DFT results

r²SCAN+rVV10 run on SmAuSb2 [P4/nmm] finished: mean imaginary dielectric constant ε₂ due to interband transitions at wavelengths of 800 to 2500 nm = 21